Computed values

| crystal | symmetry | theory | result |
|---|---|---|---|
| monoclinic Mg₄Ag₄Ga₃ | C2/m | DFT-r2SCAN | nearest neighbours (Ag–Ga) 2.62 Å; nearest neighbours (Mg–Ag) 2.76 Å |
| rhombohedral HfCu₂Au₂ | R3̄m | DFT-r2SCAN | nearest neighbours (Cu–Cu) 2.39 Å; nearest neighbours (Cu–Au) 2.63 Å; nearest neighbours (Hf–Cu) 2.78 Å |
| Y4Mg5Co2 | P2/m | DFT-r2SCAN | nearest neighbours (Co–Co) 2.48 Å; nearest neighbours (Y–Co) 2.77 Å; nearest neighbours (Mg–Mg) 3.01 Å; nearest neighbours (Mg–Co) 3.07 Å |
| orthorhombic ScAm₂NbO₇ | Imma | DFT-r2SCAN | nearest neighbours (Nb–O) 1.98 Å; nearest neighbours (Sc–O) 2.11 Å; nearest neighbours (Am–O) 2.24 Å |
| Tl3CeBi2S6 | C2/m | r2SCAN+rVV10 | nearest neighbours (Bi–S) 2.83 Å; nearest neighbours (Ce–S) 2.85 Å; nearest neighbours (Tl–S) 3.19 Å |
| MgZr6In | P4/mmm | DFT-r2SCAN | nearest neighbours (Mg–Zr) 3.16 Å; nearest neighbours (Zr–In) 3.16 Å; nearest neighbours (Zr–Zr) 3.16 Å |
| monoclinic TaCl₅ | C2/m | r2SCAN+rVV10 | nearest neighbours (Ta–Cl) 2.26 Å |
| rhombohedral CaGa₂Bi₂ | R3̄m | r2SCAN+rVV10 | nearest neighbours (Ga–Ga) 2.43 Å; nearest neighbours (Ga–Bi) 2.78 Å; nearest neighbours (Ca–Bi) 3.27 Å |
| Mg2Ag2Al | Immm | DFT-r2SCAN | nearest neighbours (Ag–Al) 2.60 Å; nearest neighbours (Mg–Ag) 2.84 Å |
| tetragonal NaZnPSe₄ | I4̄ | r2SCAN+rVV10 | nearest neighbours (P–Se) 2.22 Å; nearest neighbours (Zn–Se) 2.44 Å; nearest neighbours (Na–Se) 2.82 Å |
| monoclinic Cs₃PmEr₂S₆ | C2/m | r2SCAN+rVV10 | nearest neighbours (Er–S) 2.74 Å; nearest neighbours (Pm–S) 2.83 Å; nearest neighbours (Cs–S) 3.42 Å |
| triclinic C₉H₂₁CuIN₃ | P1̄ | r2SCAN+rVV10 | nearest neighbours (N–H) 1.01 Å; nearest neighbours (H–C) 1.09 Å; nearest neighbours (N–C) 1.31 Å; nearest neighbours (N–Cu) 1.97 Å; nearest neighbours (Cu–I) 2.54 Å |